| Compound | Symmetry | System | Functional | Mean transverse strain [%] |
|---|---|---|---|---|
| ordered Hg$_{0.2}$Zn$_{0.8}$Te | R3m | +3% uniaxial strain along [1-100] | HSE06 | -0.810 |